Computed values

Within hybrid DFT (HSE06), near-interfacial V_O defect with one N atom added, a-HfO2 on a-In2O3 (2.4 Å from interface 1 on the amorphous In2O3 side) (remark: one site in one model; the glass itself may hold the carrier; includes a wider rearrangement of the stack; this method missed its lab check) is found to have a +4/+2 CTL referenced to the VBM of amorphous In2O3 of 1.91 eV.